Calculated properties

compound & case & theory & remark & result \\
\hline
the reaction 5 Ti(N(CH3)2)4(g) + 12 SiHCl3(g) → Ti5Si3(s) + 9 SiCl4(g) + 20 CH3NCH2(g) + 16 H2(g) & - & rev-vdW-DF2 & this method missed its lab check, putting depositions too far uphill & electronic reaction energy 26.91 eV; reaction free energy with each gas at 1 bar (200 °C) 5.78 eV; reaction free energy with each gas at 1 bar (300 °C) 2.12 eV; reaction free energy with each gas at 1 bar (400 °C) -1.56 eV \\
interstitial Ti in Si-rich a-SiN:H (13 at.% H) & in the 0 charge state, mean over the most stable site of each cell & r2SCAN & not checked against measurements; the glass is a bond-switching model & solution energy (against bulk Ti) 0.22 eV; solution energy (against a free Ti atom) -4.42 eV \\